MgSe [#166] / MVS / calculated band gap: 3.73 eV [expt.: MgSe (zincblende, F-43m): band gap 4.0 eV]
Ca4Mg2As2BiSb [#8], +0.5% [001] uniaxial strain / r²SCAN / calculated band gap: 1.26 eV
wurtzstannite Cu2ZnSiSe4 / HSE / calculated band gap: 1.72 eV [expt.: band gap 2.2 eV (wurtz-stannite, indirect, E parallel to c, extrapolated to 0 K)]
hexagonal Ge2Sb2Te5, +4.5% shear deformation between [1-100] and [0001] / MS2 / calculated band gap: 0.00 eV [expt.: unstrained Ge2Sb2Te5 (hexagonal, P-3m1): optical gap 0.5 eV]
Ba2Pt3CuSn4 [P-4m2] / r2SCAN-L / calculated band gap: 0.00 eV
Sn5STe4 [#166], biaxially strained by -1% in the (10-10) plane / r²SCAN / calculated band gap: 0.00 eV
Ni2GaS3 [Cm] / r²SCAN / calculated band gap: 0.00 eV
CaSeO3 [#14], biaxially strained by -1.5% in the (010) plane / HLE17 / calculated band gap: 5.06 eV
Cu3SbTe4 [#121], biaxially strained by +3% in the (001) plane / HSE / calculated band gap: 0.00 eV
RbAg2AuS2 [#12], C2/m-type order, 33% pairs of dissimilar atoms / r2SCANh / calculated band gap: 2.68 eV
ZrS3 [Cmcm], at 4.5 GPa / B1WC / calculated band gap: 1.61 eV [expt.: ZrS3 (monoclinic, P21/m) at ambient pressure: optical gap 2.17 eV (single crystal, optical transmission)]
C7H6N2 [#4], at 1.5 GPa / SCAN+rVV10 / calculated band gap: 3.49 eV
Ga4NSb3 [#156] / HSE / calculated band gap: 0.00 eV
Sc2IrNi2Pt [C2/m] / HSE12s / calculated band gap: 0.00 eV
Mn6ZnSn [#187] / BEEF-vdW (remark: not the ground state) / calculated band gap: 0.00 eV
Cs2MoF6 [#164] / HSE / calculated band gap: 2.25 eV